Calculated properties

With r²SCAN, we obtain for triclinic barium hexatitanate [P1̄, no. 2] (calculated at 300 K) a κ_L of 2.3 W/m·K, a phonon thermal conductivity of the isotopically pure crystal of 2.3 W/m·K, a phonon thermal conductivity for a grain size of 100 nm of 2.0 W/m·K, a phonon thermal diffusivity of 0.87 mm²/s, a heat capacity at constant volume (C_v) of 2.70 MJ/(m³ K) and a specific-heat-weighted anharmonic phonon linewidth in percent of frequency of 3.7.
Calculations on GaAl3N4 [Pmn21] (at 600 K) with r²SCAN yield a κ_L of 47 W/m·K, a phonon thermal conductivity of the isotopically pure crystal of 48 W/m·K, a phonon thermal conductivity for a grain size of 100 nm of 20 W/m·K, a phonon thermal diffusivity of 14 mm²/s, a heat capacity at constant volume (C_v) of 3.40 MJ/(m³ K) and a specific-heat-weighted anharmonic phonon linewidth in percent of frequency of 0.64.